First-principles data

- CoAgAl2 in #123, with -3% equibiaxial strain parallel to (001) in the ordered crystal's frame: AM05 electronic density of states near the Fermi level (within about 0.4 eV) 0.451 states/eV per atom, max. atomic spin moment ms 0.000 μB